unsupported (112) nanosheet comprising 8 cationic layers of t-HfO2 (P42/nmc), planes indexed using lattice constants 3.6, 3.6, 5.2 Å, surface oxygen replaced by NH, 3 on each face of the 36 Å² cell by r2SCAN+rVV10 (remark: not checked against measurements; sensitive to the arrangement of H; the k-mesh can miss a band edge) => average bulk-based EA of the two surfaces 0.34 eV